Computed values

Task: estimate the GGA-PBEsol result for GeSiN$_2$O in P2$_1$.
Answer: computed band-gap energy 3.67 eV

Task: estimate the GGA-PBEsol result for Ti2Sn in P63/mmc.
Answer: computed band-gap energy 0.00 eV

Q: What does DFT-LDA give for the (001) facet of indium metal in I$\bar{4}$3d (9.0 Å thick)?
A: The computed band-gap energy is 0.00 eV.
Measurements on bulk In (phase not stated) find a band gap of 0 eV (a metal, no gap).

Task: estimate the AM05 result for CaSiGe in R3m.
Answer: computed band-gap energy 0.00 eV

Q: What does r²SCAN+rVV10 give for the (001) facet of Ta$_2$CrSi$_6$ in C222 (12.9 Å thick) (remark: doubtful)?
A: The computed band-gap energy is 0.00 eV.

Task: estimate the PBE0@PBE result for rock-salt barium monotelluride.
Answer: computed band-gap energy 2.85 eV

Task: estimate the PBE0 result for In$_3$AlGaAs$_5$ in Cm.
Answer: computed band-gap energy 1.56 eV

Task: estimate the r²SCAN+D4 result for Ga$_8$Te$_2$Se$_3$S$_3$ in P3m1.
Answer: computed band-gap energy 0.57 eV

Task: estimate the HSE result for magnesia.
Answer: computed band-gap energy 6.54 eV
When it is measured, the band gap is 7.5 eV (rocksalt, approximate value).

Task: estimate the HSE06@PBE result for the (10$\bar{1}$0) facet of InGa$_5$As$_6$ in P31m (18.2 Å thick).
Answer: computed band-gap energy 1.45 eV

Task: estimate the GGA-PBEsol result for the (11-20) surface of Cd2PI in P3m1 (4.3 Å film).
Answer: computed band-gap energy 2.26 eV

Task: estimate the HSE06@PBE result for AlInGa6P2As6 in Cm.
Answer: computed band-gap energy 1.49 eV